DFT results

crystal & space group & case & method & result \\
\hline
diamond cubic Si & Fd$\bar{3}$m & Sn$_{\mathrm{Si}}$-N$_{\mathrm{Si}}$ pair, charge 0, spin 1/2, about C3v symmetry, nucleus: Si with 1 N at 1.87 Å and 3 Si at 2.36 to 2.43 Å, 3.61 Å from the atom with the most spin, mean of 3 alike & DD-PBE0 on HSE06 geometries & Voronoi spin population of the atom 0.032 electrons \\
beta-Si$_{3}$N$_{4}$ & - & P$_{\mathrm{Si}}$-C$_{\mathrm{Si}}$ pair, charge 0, spin 1/2, about C1 symmetry, nucleus: Si with 4 N at 1.72 to 1.74 Å, 2.52 Å from the atom with the most spin & DFT-HSE06 & Voronoi spin population of the atom 0.034 electrons; integrated s spin density inside the atomic PAW sphere 0.008 electrons; N$_{p}$↑ − N$_{p}$↓ in the atom's PAW sphere 0.010 electrons; integrated d spin density inside the atomic PAW sphere 0.007 electrons \\